DFT results

r2SCAN gives rhombohedral Y3IrO6 (space group R-3) a calculated density of 6.83 g cm⁻³, a ΔE vs. competing phases of 78 meV per atom and an E_coh of 6.70 eV per atom. HSE06 predicts that tetragonal KNdTe4 (space group P4/nbm) has a calculated density of 5.39 g cm⁻³ and a ΔE vs. competing phases of -14 meV per atom. r2SCAN predicts that orthorhombic BaCoSi2 (space group Cmcm) has a calculated density of 5.01 g cm⁻³, a ΔE vs. competing phases of 295 meV per atom, an E_coh of 4.24 eV per atom and a total DOS at the Fermi energy of 0.45 per eV per atom. r2SCAN gives monoclinic GaIrO4 (space group P21/c) a calculated density of 8.72 g cm⁻³, a ΔE vs. competing phases of -4 meV per atom, an E_coh of 4.90 eV per atom and a total DOS at the Fermi energy of 0.09 per eV per atom. r2SCAN+rVV10 predicts that orthorhombic BaBiO2Cl (space group Cmcm) has a calculated density of 6.38 g cm⁻³, a ΔE vs. competing phases of -61 meV per atom and an E_coh of 4.63 eV per atom. r2SCAN+rVV10 gives monoclinic LaCuSe2 (space group P21/c) a calculated density of 6.51 g cm⁻³, a ΔE vs. competing phases of -13 meV per atom and an E_coh of 4.98 eV per atom. In experiments on it, the density is 6.65 g/cm³ (monoclinic, X-ray). r2SCAN+rVV10 predicts that orthorhombic Sr2Sc2O5 (space group Ima2) has a calculated density of 4.32 g cm⁻³, a ΔE vs. competing phases of 45 meV per atom and an E_coh of 6.47 eV per atom. r2SCAN+rVV10 gives spinel CuRh2Se4 a calculated density of 7.20 g cm⁻³, a ΔE vs. competing phases of -27 meV per atom, an E_coh of 4.27 eV per atom and a total DOS at the Fermi energy of 0.74 per eV per atom. r2SCAN+rVV10 predicts that Mg2Ag5Cd (space group P4/mmm) has a calculated density of 8.25 g cm⁻³, a ΔE vs. competing phases of 17 meV per atom, an E_coh of 2.72 eV per atom and a total DOS at the Fermi energy of 0.26 per eV per atom. r2SCAN+D4 gives orthorhombic Au2O(SeO3)2 (space group Pba2) a calculated density of 6.91 g cm⁻³ and a ΔE vs. competing phases of 4 meV per atom. r2SCAN+rVV10 gives monoclinic Ba3SrRu2O9 (space group C2/c) a calculated density of 6.11 g cm⁻³, a ΔE vs. competing phases of -30 meV per atom and an E_coh of 5.55 eV per atom. r2SCAN gives L21 CeAu2In a calculated density of 11.94 g cm⁻³, a ΔE vs. competing phases of 1 meV per atom, an E_coh of 4.03 eV per atom and a total DOS at the Fermi energy of 0.58 per eV per atom.